compound	symmetry	system	measured	theory	remark	result
Ca6ZnAl	#139	-	-	PET-OMat-S (machine-learned potential)	-	E_form -0.12 eV/atom
NaNiO2	#59	(100) facet, 8.4 Å film	-	MS-B86bl	-	near-Fermi-level density of states (DOS, window half-width ≈ 0.2 eV) 0.363 states/eV per atom; spin polarisation of the electronic states near the Fermi level -28.15 %; largest local magnetic moment (spin contribution) 1.546 μ_B
NbCu2	I4/mmm	(110) surface, 9.6 Å film	-	HSE12s	-	vacuum work function 4.03 eV
ZnAl2O4 spinel	Fd-3m	Cu substituting for Zn, 1 in 8	-	HSE06	-	calculated largest gap near EF 3.010 eV; calculated highest occupied to lowest unoccupied eigenvalue gap 2.462 eV; total spin magnetic moment of the cell 1 μ_B; largest local magnetic moment (spin contribution) 0.804 μ_B
LaAu2ZnAl	I-4m2	-	-	r²SCAN	-	E_form -0.71 eV/atom
Ca2Pt3PdAl4	#115	silver on the platinum site (4-fold site), 1 in 12	-	HSE06	-	near-Fermi-level density of states (DOS, window half-width ≈ 0.4 eV) 0.398 states/eV per atom
Mg3Ga2Al	Ibam	-	-	GGA-PBEsol	-	near-Fermi-level density of states (DOS, window half-width ≈ 0.4 eV) 0.324 states/eV per atom
W2Se3Te	P2/m	sheet, 2 layers	-	LDA	doubtful	CBM effective mass 0.51 m_0
Ti3VAl2N2	#156	-	-	LDA	doubtful: it includes the strain energy of another functional's geometry	E_form -1.35 eV/atom
TiHf6Zr2	#38	-	-	HSE06	-	near-Fermi-level density of states (DOS, window half-width ≈ 0.4 eV) 0.651 states/eV per atom; mixing enthalpy with respect to P6/mmm TiZr8 and P6/mmm TiHf8 -14.09 meV/atom
CaYTeSe	#160	neutral interstitial nitrogen atom, 28-atom cell	-	r²SCAN	-	near-Fermi-level density of states (DOS, window half-width ≈ 0.4 eV) 0.296 states/eV per atom
WSO2	#65	-	-	r²SCAN	-	crystal density 5.607 g cm⁻³; mean nearest-neighbor separation 2.015 Å; cell length a 8.500 Å; unit-cell edge length b 12.41 Å; unit-cell edge length c 4.177 Å; average bond length from O to its 2 closest atoms 1.964 Å
La5Ag4Sn	#123	(101) facet, 14.6 Å film	-	r²SCAN	-	mean nearest-neighbor separation 3.156 Å; slab thickness between the outermost nuclei 13.90 Å; closest atom–atom distance 2.848 Å
V	#223	(001) facet, 11.2 Å film	bulk V (phase not stated): band gap 0 eV (metallic, no gap)	HSE06	-	calculated E_gap 0.00 eV
W3Cr2	P4/mmm	-	-	PET-OMat-S (machine-learned potential)	-	lowest Γ-point phonon frequency excluding acoustic modes (imaginary reported as negative) 54.93 cm-1
RuCu3Al8	#221	lithium on the copper site, 1 in 6	-	PET-MAD-S 1.6 (machine-learned potential)	-	substitution energy 1.29 eV